Calculated properties

Compound  Space group  Case  Functional  Calculated E_gap [eV]
Fe7Pt  Im-3m  on the lattice of Fe7Co  LDA  0.00
As1 Nb1 P3 W1  Cm, No. 8  +2.4% biaxial strain in the (001) plane, other dimensions held  rev-vdW-DF2  0.00